According to DFT (r2SCAN), orthorhombic Y₆IrAl in #26 has a bulk modulus of 54 GPa.

In the lab, SnWO4 (phase not stated) shows a formation enthalpy of -1163 kJ/mol (298 K). According to DFT (r2SCAN), beta-SnWO₄ has a ΔEf of -2.00 eV/atom.